DFT results

trigonal Ga$_{4}$GeTe$_{7}$ (P-3m1) | rVV10 | V/N 28.3 Å3/atom